DFT results

| compound | system | functional | remark | K–Si distance to the 4 nearest Si neighbors [Å] | K–Si bond-stretching force constant (4 nearest Si neighbours) [eV/Å²] |
|---|---|---|---|---|---|
| β-SiC | K(C) center, defect charge of +3 | GGA-PBEsol | from a small supercell, whose images affect the defect strongly | 2.60 | 5.3 |